Computed values

Q: What does DFT-HSE06 give for monoclinic Pd6Pt in C2/m?
A: The formation energy is -0.01 eV/atom.

Q: What does EAM (force field) give for hexagonal PtAu5 in P-62m ([1-100] axis strained uniaxially by -1%)?
A: The volume is 17.4 Å³/atom.

Q: What does r²SCAN+D3(BJ) give for SiCl4 in I-43m (at 2 GPa)?
A: The mean electron effective mass is 0.89 m_e.

Task: estimate the DFT-PBEsol result for rhombohedral PtAg in R-3m (+0.5% (0001) biaxial strain).
Answer: density of states within about 0.2 eV of the Fermi level 0.737 states/eV per atom, mean Fermi velocity 4.904 10⁵ m/s, energy relative to the unstrained cell 0.833 meV/atom and mean in-plane stress, positive in tension 1.694 GPa

Q: What does DFT-HSE06 give for triclinic C20H8Br2Mn2O8S2 in P-1?
A: The calculated band gap is 3.12 eV.

Task: estimate the PET-OMat-S (machine-learned potential) result for rhombohedral Ti3CrTe6 in R-3.
Answer: shear modulus (Hill average) 34.25 GPa, Young's modulus (Hill average) 77.45 GPa, elastic constant C11 78.24 GPa, elastic constant C12 11.79 GPa, elastic constant C13 19.12 GPa and elastic constant C33 59.03 GPa

Task: estimate the DFT-PBEsol result for trigonal CaCd5As4 in P-3m1.
Answer: calculated band gap 0.00 eV

Q: What does PET-OMat-S (machine-learned potential) give for tetragonal FePd4Zn in P4/mmm (remark: not the ground state)?
A: The volume is 14.6 Å³/atom.

Q: What does DFT-HSE06 give for tetragonal Mn2Zr2CGe2 in I4/mmm?
A: The calculated band gap is 0.00 eV.

Task: estimate the GFN1-xTB (tight binding) result for SiC in P-4m2 (+1% biaxial strain in the (001) plane).
Answer: calculated band gap 0.00 eV
When unstrained SiC (α (mainly 6H), P63mc) is measured, the band gap is 2.86 eV (298 K).

Task: estimate the DFT-r2SCAN result for tetragonal MgLi2SiTe4 in I-42m.
Answer: elastic Debye temperature 188.6 K

Task: estimate the GFN1-xTB (tight binding) result for rhombohedral TiMoS3Se in R3m (remark: doubtful: it relaxed to a cell whose proportions differ from the given one's by over 8%).
Answer: calculated band gap 0.00 eV